At the r2SCAN level, BaGe₃Ir in No. 42 shows a volume of 21.3 Å3/atom.

According to r²SCAN-L, Mg4Co3PtSb4 in P-43m has a DOS within ~0.4 eV of EF of 0.779 states/eV per atom and a mixing enthalpy with respect to F4̄3m MgCoSb and F4̄3m MgPtSb of -3.835 meV per atom.

According to PBEsol, AlInSb₂ in No. 160 (under uniaxial strain of +0.8% in the [112̄0] direction) (remark: without LO-TO splitting) has a maximum zone-center phonon frequency (no LO-TO splitting) of 313 cm-1.

According to rVV10, CdGe₃I₈ in No. 166 has an elastic stiffness constant C33 of 28.01 GPa, an elastic stiffness constant C44 of 6.58 GPa, an ω_max(Γ) of the simulation cell of 160.2 cm-1, a mixing enthalpy with respect to R3̄m GeI₂ and R3̄m CdI₂ of 2.859 meV per atom and a Poisson's ratio (Hill) of 0.295.

At the r2SCAN level, BeZnGe2As4 in I-4 (-1% uniaxial strain along [110]) (remark: without LO-TO splitting) shows a maximum zone-center phonon frequency (no LO-TO splitting) of 514 cm-1.

According to HSE06, As₂Ga₃In₂Sb₃ in No. 44 has a ΔEf of -0.27 eV/atom.

At the r2SCAN level, double perovskite Cs2AgSbBr6 in Fm-3m shows a ΔEf of -1.36 eV/atom.

According to OFR2, Nb₃Sc₄Se in No. 65 has a volume of 20.7 Å3/atom.